- BaSiSe3 in #12, substitutional As on the Se site (3-fold site), dopant: As, 8.33%: mBEEF total magnetic moment per cell 1 Bohr magnetons, largest local spin magnetic moment μ_spin 0.318 Bohr magnetons
- GaSiO3 (11-20) in #162, 7.0 Å thin film: HSE06 theoretical lowest direct bandgap 4.681 eV
- Ni6CoFe2Mn in #11: PET-OMat-S (machine-learned potential) formation energy from the elements -0.06 eV atom⁻¹
- Sn4Co (110) in #142, 6.5 Å thin film: r²SCAN (remark: doubtful) surface energy γ 0.68 J m-2
- W3Se2Te4 in #156, substitutional Sb on the Se site (site 2 of 2), 1 out of 8: MACE-MPA-0 (machine-learned potential) (remark: doubtful: it includes the strain energy of another functional's geometry) energy of substitution 1.81 eV
- Sn4Pt3 (001) in #12, 16.2 Å thin film: HSE06 E_vac − E_F 4.50 eV
- strontium nitride hydride (11-20) in #166, 13.2 Å thin film: HSE06 theoretical bandgap energy 1.62 eV
- VMo2O6 in #136: BEEF-vdW DOS within ~0.4 eV of E_F 0.513 states/eV per atom, spin polarisation of the electronic states near the Fermi level 32.37 %, largest local spin magnetic moment μ_spin 1.214 Bohr magnetons
- ZnNiBa2 (11-20) in #160, 8.7 Å thin film: r2SCAN-L E_vac − E_F 2.46 eV
- Hf2Ta2SSe7 in P3m1, Sc substituting for Ta (next to 3 S and 3 Se), 1 in 6: r2SCAN+D3(BJ) unit-cell parameter a 3.638 angstrom, lattice parameter c 24.62 angstrom, average distance from the dopant site to its 6 nearest neighbors 2.640 angstrom, relative change in volume per atom 1.321 %
- CuAg3 in #129, neutral Cu monovacancy, cell size N_atoms = 32: SOGGA DOS within ~0.4 eV of E_F 0.293 states/eV per atom
- Y3Fe2Ge7 in P2/m, neutral Fe vacancy, 24-atom cell, from the pure elements: PBEsol E_form 0.89 eV
- dihafnium nitride (001) in #58, 9.6 Å thin film: HISS+SOC E_vac − E_F 3.17 eV
- Al4CO4 in Cmc21, Ge substituting for C, 1 in 6: HSE06 (remark: doubtful: it includes the strain energy of another functional's geometry) energy of substitution 2.84 eV
- Al2Cu2PtIrTi2 in #115: PBEsol DOS within ~0.4 eV of E_F 0.534 states/eV per atom
- AlRh3 (100) in #139, 7.6 Å thin film: optB86b-vdW (remark: doubtful: it includes the strain energy of another functional's geometry) surface energy γ 2.60 J m-2